Computed values

## TaAlB [C2/c], Cl_B, site fraction 1/10
r²SCAN+SOC results
density of states within about 0.4 eV of the Fermi level: 0.300 states/eV per atom